Crystal  Symmetry  Case  Method  Remark  Result
cubic Pt  #225  freestanding 1.13 nm thick membrane with (111) surface orientation, made, 5 layers of atoms, upper face decorated with ordered fluorine adatoms (7.5 nm⁻²), J ∥ [10-1], T = 300 K, decomposed by projected weight in spheres around the atoms  DFT-PBEsol  -  ballistic conductance fraction on the F adatoms 1.1 %; ballistic conductance projected onto layer 1 from the top, normalized to the total 16.6 %; ballistic conductance projected onto layer 2 from the top, normalized to the total 21.0 %; ballistic conductance projected onto layer 3 from the top, normalized to the total 21.0 %; ballistic conductance projected onto layer 4 from the top, normalized to the total 22.0 %; ballistic conductance projected onto layer 5 from the top, normalized to the total 18.2 %
orthorhombic Ni1 Si1  #62  freestanding 1.11 nm thick membrane with (001) surface orientation, made, 16 atomic planes, both surfaces ending in Si 0.59 Å above the adjacent Ni plane as cut, ordered F overlayer adsorbed on the upper surface at 5.9 atoms nm⁻², current in the [010] direction at 300 K, from atomic-sphere projections  DFT-r2SCAN  -  ballistic conductance projected onto layer 6 from the top (Ni), normalised to the total 9.1 %; ballistic conductance projected onto layer 7 from the top (Ni), normalised to the total 9.0 %; ballistic conductance projected onto layer 8 from the top (Si), normalised to the total 2.3 %; ballistic conductance projected onto layer 9 from the top (Si), normalised to the total 2.1 %; ballistic conductance projected onto layer 10 from the top (Ni), normalised to the total 9.3 %; ballistic conductance projected onto layer 11 from the top (Ni), normalised to the total 9.4 %
Al3Hf  I4/mmm  free-standing 0.94 nm thick (112) film, D022 structure, 4 atomic layers, 300 K, current along [11-1], by projection on atomic spheres  DFT-r2SCAN  -  fraction of the ballistic conductance carried by layer 1 from the top (Al/Hf) 32.7 %; fraction of the ballistic conductance carried by layer 2 from the top (Al/Hf) 17.3 %
tetragonal Al2 Cu1  #140  freestanding 0.8 nm thick membrane with (100) surface orientation, made, atomic layers: 8, termination: Al on both faces, as-cut spacing to next Al layer: 1.09 Å, adsorbate: ordered O on top face, coverage: 3.5 atoms/nm², temperature: 300 K, transport direction: [001], projection: atomic spheres  DFT-r2SCAN  partly reconstructed from the ideal cut  ballistic conductance projected onto layer 6 from the top (Cu), normalised to the total 22.4 %; ballistic conductance projected onto layer 7 from the top (Al), normalised to the total 10.1 %; ballistic conductance projected onto layer 8 from the top (Al), normalised to the total 7.3 %
cubic Os1 Si1  #221  freestanding 2.91 nm thick membrane with (110) surface orientation, made, 14 atomic layers thick, [001] transport at 300 K, states projected onto atom-centered spheres  DFT-r2SCAN  -  fraction of the ballistic conductance carried by layer 1 from the top (Os/Si) 16.0 %; fraction of the ballistic conductance carried by layer 2 from the top (Os/Si) 7.1 %; fraction of the ballistic conductance carried by layer 3 from the top (Os/Si) 6.4 %; fraction of the ballistic conductance carried by layer 4 from the top (Os/Si) 5.1 %; fraction of the ballistic conductance carried by layer 5 from the top (Os/Si) 4.9 %; fraction of the ballistic conductance carried by layer 6 from the top (Os/Si) 5.2 %
cubic Co1 Si1  #198  freestanding 1.75 nm thick membrane with (100) surface orientation, made, 32 atomic planes, top and bottom Co/Si-terminated and truncated 0.87 Å above the next Co/Si plane, ordered N adatoms on the top face at a coverage of 5.2 nm⁻², 300 K, in-plane transport along the better-conducting <100> axis, site-projected within atomic spheres  DFT-r2SCAN  magnetic here, unlike the bulk, perhaps spuriously; functionals differ widely on its moments  ballistic conductance projected onto layer 24 from the top (Co), normalised to the total 6.7 %; ballistic conductance projected onto layer 25 from the top (Co), normalised to the total 7.2 %; ballistic conductance projected onto layer 26 from the top (Si), normalised to the total 0.6 %; ballistic conductance projected onto layer 27 from the top (Si), normalised to the total 0.5 %; ballistic conductance projected onto layer 28 from the top (Co), normalised to the total 6.9 %; ballistic conductance projected onto layer 29 from the top (Co), normalised to the total 12.8 %
Ir  Fm-3m  free-standing 3.11 nm thick (111) film, 14 atomic layers, with 7.8 F atoms/nm² adsorbed in an ordered layer on the top face, 300 K, current along [10-1], by projection on atomic spheres  DFT-r2SCAN  -  ballistic conductance fraction on the F adatoms 0.6 %; ballistic conductance projected onto layer 1 from the top, normalized to the total 7.8 %; ballistic conductance projected onto layer 2 from the top, normalized to the total 6.8 %; ballistic conductance projected onto layer 3 from the top, normalized to the total 6.2 %; ballistic conductance projected onto layer 4 from the top, normalized to the total 6.8 %; ballistic conductance projected onto layer 5 from the top, normalized to the total 7.0 %
trigonal Al3 Ni2  #164  freestanding 2.84 nm thick membrane with (10-10) surface orientation, made, conduction along [1-210] at 300 K, decomposed by atomic-sphere projection, 25 layers of atoms, each face ending in aluminum  DFT-r2SCAN  -  ballistic conductance projected onto layer 7 from the top (Al), normalised to the total 0.6 %; fraction of the ballistic conductance carried by layer 8 from the top (Al/Ni) 6.4 %; fraction of the ballistic conductance carried by layer 9 from the top (Al/Ni) 5.9 %; ballistic conductance projected onto layer 10 from the top (Al), normalised to the total 0.6 %; fraction of the ballistic conductance carried by layer 11 from the top (Al/Ni) 5.9 %; fraction of the ballistic conductance carried by layer 12 from the top (Al/Ni) 6.3 %
tetragonal Al3 Os2  #139  freestanding 1.27 nm thick membrane with (101) surface orientation, made, 21 atomic planes thick, aluminum outermost on each side, initially 0.59 Å from the aluminum plane beneath, conduction along [010] at 300 K, decomposed by atomic-sphere weights  DFT-r2SCAN  magnetic here, unlike the bulk, perhaps spuriously; functionals differ widely on its moments  ballistic conductance projected onto layer 19 from the top (Os), normalised to the total 14.1 %; ballistic conductance projected onto layer 20 from the top (Al), normalised to the total 1.7 %; ballistic conductance projected onto layer 21 from the top (Al), normalised to the total 0.9 %
orthorhombic Si2 Ti1  #70  freestanding 1.24 nm thick membrane with (111) surface orientation, made, axes labelled so that a is shortest and c longest, 20-layer slab, both surfaces Si-terminated, cut plane 0.28 Å above the next Si layer, 4.4 H atoms/nm² in an ordered overlayer on the upper surface, T = 300 K, transport along [1-10], atomic-sphere projection  DFT-r2SCAN  -  ballistic conductance fraction on the H adatoms 0.2 %; ballistic conductance projected onto layer 1 from the top (Si), normalised to the total 1.7 %; ballistic conductance projected onto layer 2 from the top (Si), normalised to the total 1.4 %; ballistic conductance projected onto layer 3 from the top (Si), normalised to the total 1.9 %; ballistic conductance projected onto layer 4 from the top (Ti), normalised to the total 11.3 %; ballistic conductance projected onto layer 5 from the top (Ti), normalised to the total 11.6 %
cubic Nb  #229  freestanding 0.7 nm thick membrane with (110) surface orientation, made, 3 layers of atoms, upper face decorated with ordered oxygen adatoms (6.4 nm⁻²), J ∥ [1-1-1], T = 300 K, decomposed by projected weight in spheres around the atoms  DFT-r2SCAN  -  ballistic conductance fraction on the O adatoms 2.0 %; ballistic conductance projected onto layer 1 from the top, normalized to the total 33.2 %; ballistic conductance projected onto layer 2 from the top, normalized to the total 25.3 %; ballistic conductance projected onto layer 3 from the top, normalized to the total 39.4 %
cubic Al1 Pt1  #198  freestanding 3.9 nm thick membrane with (100) surface orientation, made, 32 atomic planes, Al/Pt-terminated top and bottom, each cut 0.92 Å above the next Al/Pt plane, 300 K, J ∥ higher-σ in-plane <100> axis, site-projected within atomic spheres  DFT-r2SCAN  -  fraction of the ballistic conductance carried by layer 1 from the top (Al/Pt) 5.2 %; fraction of the ballistic conductance carried by layer 2 from the top (Al/Pt) 5.2 %; fraction of the ballistic conductance carried by layer 3 from the top (Al/Pt) 2.8 %; fraction of the ballistic conductance carried by layer 4 from the top (Al/Pt) 3.4 %; fraction of the ballistic conductance carried by layer 5 from the top (Al/Pt) 2.3 %; fraction of the ballistic conductance carried by layer 6 from the top (Al/Pt) 2.5 %
VSi2  P6222  free-standing 0.74 nm thick (10-11) film, 16 atomic layers, both faces Si-terminated and cut 0.60 Å above the next Si layer, 300 K, current along [1-210], by projection on atomic spheres  DFT-r2SCAN  magnetic here, unlike the bulk, perhaps spuriously; functionals differ widely on its moments  ballistic conductance projected onto layer 7 from the top (Si), normalised to the total 0.6 %; ballistic conductance projected onto layer 8 from the top (Si), normalised to the total 0.7 %; ballistic conductance projected onto layer 9 from the top (Si), normalised to the total 0.6 %; ballistic conductance projected onto layer 10 from the top (Si), normalised to the total 0.6 %; fraction of the ballistic conductance carried by layer 11 from the top (V/Si) 14.5 %; ballistic conductance projected onto layer 12 from the top (V), normalised to the total 13.3 %
TiSi  Pnma  free-standing 1.02 nm diameter [010] nanowire, 20 atoms per repeat, as Ti10Si10, 300 K, current along the wire, by projection on atomic spheres  DFT-r2SCAN  magnetic here, unlike the bulk, perhaps spuriously; another spin state competes  ballistic conductance projected onto the under-coordinated atoms, normalised to the total 78.0 %
orthorhombic Ni2 Si1  #62  freestanding 0.74 nm thick membrane with (100) surface orientation, made, 18 atomic planes thick, nickel outermost on each side, initially 0.63 Å from the nickel plane beneath, conduction along [010] at 300 K, decomposed by atomic-sphere weights  DFT-r2SCAN  -  ballistic conductance projected onto layer 1 from the top (Ni), normalised to the total 8.1 %; ballistic conductance projected onto layer 2 from the top (Ni), normalised to the total 8.2 %; ballistic conductance projected onto layer 3 from the top (Si), normalised to the total 1.2 %; ballistic conductance projected onto layer 4 from the top (Si), normalised to the total 1.6 %; ballistic conductance projected onto layer 5 from the top (Ni), normalised to the total 6.6 %; ballistic conductance projected onto layer 6 from the top (Ni), normalised to the total 7.0 %
tetragonal As1 Nb1  #109  freestanding 1.13 nm thick membrane with (112) surface orientation, made, 10 atomic planes, asymmetric terminations, Nb-terminated upper surface with an ordered array of 3.2 O adatoms per nm², 300 K, current parallel to [1-10], site-projected within atomic spheres  DFT-r2SCAN  magnetic here, unlike the bulk, perhaps spuriously; functionals differ widely on its moments; very sensitive to the Fermi level  ballistic conductance projected onto layer 6 from the top (As), normalised to the total 1.7 %; ballistic conductance projected onto layer 7 from the top (Nb), normalised to the total 13.7 %; ballistic conductance projected onto layer 8 from the top (As), normalised to the total 1.6 %; ballistic conductance projected onto layer 9 from the top (Nb), normalised to the total 26.5 %; ballistic conductance projected onto layer 10 from the top (As), normalised to the total 2.7 %
tetragonal Si2 W1  #139  freestanding 3.12 nm thick membrane with (001) surface orientation, made, atomic layers: 24, termination: Si on W (both surfaces), as-cut outer layer spacing: 1.29 Å, temperature: 300 K, current direction: [010], projection: atomic spheres  DFT-r2SCAN  -  ballistic conductance projected onto layer 1 from the top (Si), normalised to the total 5.4 %; ballistic conductance projected onto layer 2 from the top (W), normalised to the total 16.5 %; ballistic conductance projected onto layer 3 from the top (Si), normalised to the total 0.5 %; ballistic conductance projected onto layer 4 from the top (Si), normalised to the total 1.2 %; ballistic conductance projected onto layer 5 from the top (W), normalised to the total 8.2 %; ballistic conductance projected onto layer 6 from the top (Si), normalised to the total 0.7 %
tetragonal Nb1 P1  #109  freestanding 1.09 nm thick membrane with (112) surface orientation, made, 10 atomic planes, asymmetric terminations, Nb-terminated upper surface with an ordered array of 3.4 Cl adatoms per nm², 300 K, current parallel to [1-10], site-projected within atomic spheres  DFT-r2SCAN  magnetic here, unlike the bulk, perhaps spuriously; functionals differ widely on its moments  ballistic conductance projected onto layer 6 from the top (P), normalised to the total 0.8 %; ballistic conductance projected onto layer 7 from the top (Nb), normalised to the total 11.0 %; ballistic conductance projected onto layer 8 from the top (P), normalised to the total 0.7 %; ballistic conductance projected onto layer 9 from the top (Nb), normalised to the total 31.6 %; ballistic conductance projected onto layer 10 from the top (P), normalised to the total 1.9 %
Cu2Al3  P-3m1  free-standing 1.16 nm diameter [2-1-10] nanowire, 30 atoms per repeat, as Al18Cu12, 300 K, current along the wire, by projection on atomic spheres  DFT-r2SCAN  magnetic here, unlike the bulk, perhaps spuriously; functionals differ widely on its moments; another spin state competes  ballistic conductance projected onto the under-coordinated atoms, normalised to the total 71.0 %
tetragonal As1 Ta1  #109  freestanding 1.17 nm thick membrane with (001) surface orientation, made, 8 atomic planes, asymmetric terminations, upper face ending in Ta and carrying ordered F adatoms at a coverage of 8.4 nm⁻², 300 K, in-plane transport along the less conducting <100> axis, site-projected within atomic spheres  DFT-r2SCAN  -  ballistic conductance fraction on the F adatoms 2.1 %; ballistic conductance projected onto layer 1 from the top (Ta), normalised to the total 25.6 %; ballistic conductance projected onto layer 2 from the top (As), normalised to the total 2.5 %; ballistic conductance projected onto layer 3 from the top (Ta), normalised to the total 20.5 %; ballistic conductance projected onto layer 4 from the top (As), normalised to the total 2.1 %; ballistic conductance projected onto layer 5 from the top (Ta), normalised to the total 11.7 %